First-principles data

| compound | space group | system | theory | remark | m_e* [m_e] | expt. |
|---|---|---|---|---|---|---|
| rock-salt calcium monoselenide | Fm-3m | under an applied pressure of 6 GPa | optB88-vdW | - | 0.36 | - |
| Cu3TaS4 (copper tantalum sulfide) | I-42m | - | GGA-PBEsol | - | 0.47 | - |
| AlH3 (aluminum trihydride) | R-3c | - | GLLB-SC | - | 0.40 | - |
| rock-salt barium monosulfide | - | (001) in-plane biaxial strain of -1% | PBE+D3(BJ)+SOC | doubtful | 0.43 | - |
| GaBP2 | P3m1 | - | GGA-PBEsol | doubtful: the gap is so narrow that the bands may be inverted | 0.32 | - |
| cubic zinc monosulfide | - | - | GGA-PBE | - | 0.18 | electron mass = 0.34 m_e (zincblende, average mass at zone centre) |
| zinc-blende Si0.5Ge0.5 | - | under an applied pressure of 1 GPa | DFT-LDA | - | 0.26 | - |
| ceria (ceric oxide) | Fm-3m | (001) in-plane biaxial strain of +2.25% | GGA-PBEsol | doubtful | 3.37 | - |
| zinc-blende cadmium(II) telluride | F-43m | (001) in-plane biaxial strain of -1.2% | GGA-PBE | - | 0.05 | unstrained CdTe (F-43m): electron mass = 0.11 m_e (298 K) |
| 3C-carborundum | - | -2.4% [110] uniaxial strain | PBE+D3(BJ) | - | 0.29 | unstrained SiC (zincblende, F-43m): electron mass = 0.31 m_e |
| ScAl2N3 | P3m1 | +3% [0001] uniaxial strain | GGA-PBE | - | 1.39 | - |
| CaMg2Bi2 | P-3m1 | - | PBEsol+D3(BJ) | - | 0.28 | - |